Q: What does DFT (r2SCAN) give for a gallium-on-germanium substitution (Ga_Ge) in Ba1 Ge1 Pt1 Sr1 (R3m) (substitution level 1/7)?
A: The substitutional energy is 0.23 eV.